Calculated properties

the reaction CHCN* → CH* + CN* on W(110) | optB88-vdW//rev-vdW-DF2 (remark: the same calculation in rev-vdW-DF2 missed its lab check) | activation barrier from the adsorbed reactant 0.33 eV
dissociation of adsorbed Ir(CH₂CHCH) into Ir* and CH₂CHCH* on Ir(211) | RPBE//rev-vdW-DF2 | activation barrier from the adsorbed reactant 0.78 eV
cleavage of hydrogen from surface-bound CHOH, with HCO and H both staying adsorbed, on CoSi₂(111) terminated by silicon | RPBE//rev-vdW-DF2 | activation barrier from the adsorbed reactant 0.63 eV
Mo(PF₃)₂(ads) → Mo(PF₃)(ads) + PF₃(ads) on Mo(110) | rev-vdW-DF2 (remark: this method missed its lab check; only an estimate, as no saddle converged) | activation barrier from the adsorbed reactant 0.41 eV
the reaction CH3F* → CH3* + F* on Cu(111) | r2SCAN+rVV10//rev-vdW-DF2 (remark: the same calculation in rev-vdW-DF2 missed its lab check) | activation barrier from the adsorbed reactant 1.15 eV | energy of the transition state relative to the gas-phase reactant 0.88 eV
reaction Ta((CH3)3CN)(NH2)* → Ta((CH3)3CN)* + NH2* on N-terminated ε-TaN(10-11) | optB88-vdW//rev-vdW-DF2 (remark: the same calculation in rev-vdW-DF2 missed its lab check) | activation barrier from the adsorbed reactant 0.95 eV
RhO₂* dissociation to RhO* + O* at the (211) surface of rhodium | optB88-vdW//rev-vdW-DF2 (remark: the same calculation in rev-vdW-DF2 missed its lab check) | activation barrier from the adsorbed reactant 0.29 eV
reaction Ru(EtCp)2* → Ru(cyclo[C(CHCH3)CHCHCHCH])(EtCp)* + H* on Ru(0001) precovered with 0.6 (EtCp) per nm², lateral cell area: 1.59 nm² | rev-vdW-DF2 (remark: this method missed its lab check on clean surfaces' barriers) | activation barrier from the adsorbed reactant 0.49 eV | energy of the transition state less that on the clean surface, both relative to the gas 0.27 eV
CHCO* dissociation to CHC* + O* at the (0001) surface of cobalt | RPBE//rev-vdW-DF2 | activation barrier from the adsorbed reactant 1.63 eV
reaction SiH2SiH2* → 2 SiH2* on Si/Ti-terminated C54-TiSi2(131) (axes a < b < c) | optB88-vdW//rev-vdW-DF2 (remark: the same calculation in rev-vdW-DF2 missed its lab check; the saddle has no imaginary mode on a rigid slab; the barrier may be too low, as DFT didn't follow the whole path) | activation barrier from the adsorbed reactant 0.24 eV
the reaction Ni(CH2CHCH2)(Cp)* → Ni(cyclo[CCHCHCHCH])(CH2CHCH2)* + H* on Al/Ni-terminated NiAl(110) precovered with 3.2 I per nm², 0.94 nm² cell | RPBE//rev-vdW-DF2 (remark: the reactant is unbound in this method, so this means little) | activation barrier from the adsorbed reactant 1.42 eV
reaction AlH2(dmap)* → AlH(dmap)* + H* on Al-terminated θ-CuAl2(001), dmap: 1-dimethylamino-2-propoxide | rev-vdW-DF2 (remark: this method missed its lab check) | activation barrier from the adsorbed reactant 0.65 eV | energy of the transition state relative to the gas-phase reactant -1.61 eV
decomposition of adsorbed PH to adsorbed atomic H and P on silicon-terminated PtSi(011) (b < a < c axis convention) | RPBE//rev-vdW-DF2 | activation barrier from the adsorbed reactant 0.57 eV
N(CH₃)₃ transfer from adsorbed AlH₂(N(CH₃)₃) to the Al-terminated Al₃Ta(110) surface (leaving adsorbed AlH₂) | RPBE//rev-vdW-DF2 | activation barrier from the adsorbed reactant 0.57 eV
surface reaction SiCl₂I₂* → SiCl₂I* + I* on the Ni-terminated δ-Ni₂Si(100) surface (axes b < a < c) | optB88-vdW//rev-vdW-DF2 (remark: the same calculation in rev-vdW-DF2 missed its lab check; the barrier may be too low, as DFT didn't follow the whole path) | activation barrier from the adsorbed reactant 0.25 eV | energy of the transition state relative to the gas-phase reactant -1.48 eV
cleavage of hydrogen from surface-bound SiHF₃, with SiF₃ and H both staying adsorbed, on Mo₃Si(110) terminated by silicon | optB88-vdW//rev-vdW-DF2 (remark: the same calculation in rev-vdW-DF2 missed its lab check) | activation barrier from the adsorbed reactant 0.01 eV | energy of the transition state relative to the gas-phase reactant -0.73 eV
reaction CoCp(CO)2* → Co(cyclo[CCHCHCHCH])(CO)2* + H* on Co/Si-terminated CoSi(100) | rev-vdW-DF2 (remark: this method missed its lab check) | activation barrier from the adsorbed reactant 0.12 eV | energy of the transition state relative to the gas-phase reactant -2.10 eV
the reaction Mo(N(CH3)2)4* → Mo(CH3NCH2)(N(CH3)2)3* + H* on Si-terminated tetragonal MoSi2(112) precovered with 15.7 Si per nm², 1.65 nm² cell | r2SCAN+rVV10//rev-vdW-DF2 (remark: the same calculation in rev-vdW-DF2 missed its lab check on clean surfaces' barriers; the surface itself rearranges; the layer rearranges into a lower form than its reference; an adsorbed state may be short-lived; the barrier may be too high, as the path starts above the reactants' lowest state; the search may have missed a lower arrangement of the layer; the layer is metastable) | activation barrier from the adsorbed reactant 1.37 eV
the reaction CHNH2* → NH2* + CH* on Al/Rh-terminated RhAl(110) | optB88-vdW//rev-vdW-DF2 (remark: the same calculation in rev-vdW-DF2 missed its lab check) | activation barrier from the adsorbed reactant 0.97 eV
elementary step SiBr₃N(CH₃)₂* + * → N(CH₃)₂* + SiBr₃* on Si-terminated NbSi₂(101̄2) | r2SCAN+rVV10//rev-vdW-DF2 (remark: the same calculation in rev-vdW-DF2 missed its lab check) | activation barrier from the adsorbed reactant 1.28 eV | energy of the transition state relative to the gas-phase reactant 0.48 eV
reaction Mo(NH3)* → Mo* + NH3* on Mo/N-terminated β-Mo2N(001) | RPBE//rev-vdW-DF2 | activation barrier from the adsorbed reactant 0.92 eV
cleavage of iodine from surface-bound AlH₃I, with AlH₃ and I both staying adsorbed, on Al₃Ti(110) terminated by aluminum | RPBE//rev-vdW-DF2 | activation barrier from the adsorbed reactant 0.25 eV
SiF₃I(ads) → SiF₃(ads) + I(ads) on Si-terminated tetragonal WSi₂(112) | r2SCAN+rVV10//rev-vdW-DF2 (remark: the same calculation in rev-vdW-DF2 missed its lab check) | activation barrier from the adsorbed reactant 0.36 eV | energy of the transition state relative to the gas-phase reactant -0.05 eV
COOH* → CO* + OH* over the Si-terminated (011) facet of RhSi (MnP-type structure, b < a < c) | r2SCAN+rVV10//rev-vdW-DF2 (remark: the same calculation in rev-vdW-DF2 missed its lab check; the saddle is mainly another motion than the bond's breaking) | activation barrier from the adsorbed reactant 0.97 eV